When HfVSe4 in Pc is calculated with MACE-MPA-0 (machine-learned potential), the ΔEf is -0.80 eV/atom.

When GeSiAs2O in Cc (-3.6% biaxial strain in the (100) plane) is calculated with PET-MAD-S 1.6 (machine-learned potential), the V/N is 19.4 A^3/atom.

When ordered WS0.75Se1.25 in Cm (-1.5% biaxial strain in the (100) plane) is calculated with PBE+D3(BJ), the harmonic mean of the directional hole effective masses is 0.829 m0, the E_strained − E_unstrained is 7.224 meV per atom and the mean biaxial stress (tension positive) is -4.090 GPa.

When rutile magnesium fluoride is calculated with DFT (LDA), the computed minimum direct energy gap is 6.825 eV. Measurements on it find a band gap of 12.0 eV.

When Bi2AsS3 in P-3m1 (at 1 GPa) is calculated with PET-MAD-S 1.6 (machine-learned potential), the V/N is 22.6 A^3/atom.

When Ge2Si in Pmn2_1 (-4.5% uniaxial strain along [001]) is calculated with Tersoff (force field), the E_strained − E_unstrained is 15.15 meV per atom and the σ_uniaxial (tensile > 0) is -4.778 GPa.

We ran PBE+D3(BJ) on TiMoSe2Te2 in P3m1 (on the lattice of WMoSe2Te2) and found that its computed energy band gap is 0.00 eV.

We ran GW (G0W0@PBE) on HfZr2SiO8 in Pm and found that its computed energy band gap is 4.55 eV.

When KBa2Nb3O9 in P-3m1 is calculated with MS2, the electronic DOS in a window of about ±0.4 eV centered on the Fermi energy is 0.201 states/eV per atom.

We ran r2SCAN+rVV10 on RuO4 (ruthenium tetroxide) in C2/c and found that its electron effective mass m* is 2.34 m0.

When Fe4CoPt3 in I4/mmm (+2.4% biaxial strain in the (001) plane) is calculated with DFT (LDA), the magnetic moment per atom is 1.73 μ_B/atom.

We ran DFT-r2SCAN on cubic nickel diarsenide (remark: doubtful: it includes the strain energy of another functional's geometry) and found that its ΔEf is -0.26 eV/atom.